Computed values

[DFT (LDA)] Ga4NbO8 in C2/m: DOS within ~0.4 eV of EF = 0.152 states/eV per atom
[DFT-PBEsol] platinum nickel sulfide (PtNi3S6) in R32, no. 155: DOS within ~0.4 eV of EF = 0.565 states/eV per atom, energy relative to the ordered R3 structure = 4.642 meV per atom
[OFR2] Au8Ag3 in C2/m, -1.5% biaxial strain in the (001) plane: DOS within ~0.4 eV of EF = 0.269 states/eV per atom
[vdW-DF-cx] zeta-Zn13Mn: DOS within ~0.4 eV of EF = 0.295 states/eV per atom, spin polarisation in the vicinity of the Fermi level = -12.56 %, largest on-site spin moment = 1.361 μ_B
[DFT (LDA)] Nb-V-Ir compound NbVIr10 in C2/m, no. 12: DOS within ~0.4 eV of EF = 0.729 states/eV per atom
[r²SCAN+D3(BJ)] C9H7Sb3 in P-1: DOS within ~0.4 eV of EF = 0.115 states/eV per atom
[TASK] W3TiS6Se2 in R-3m, no. 166: DOS within ~0.4 eV of EF = 0.497 states/eV per atom
[DFT-PBEsol] Ni7Ca3SiGe in R3m, no. 160: DOS within ~0.4 eV of EF = 0.586 states/eV per atom